GLLB-SC run on germanium dioxide (GeO2) in #20 (remark: doubtful) finished: hole conductivity effective mass (directional harmonic mean) = 4.721 m₀